First-principles data

DFT (PBEsol) predicts that the (001) face of B31 RhGe (film 9.7 angstroms in thickness) has a density of states within about 0.2 eV of the Fermi energy of 0.541 states/eV per atom.
hybrid DFT (HSE06) predicts that FePt₂Ga (space group #139) has a density of states within about 0.2 eV of the Fermi energy of 0.226 states/eV per atom.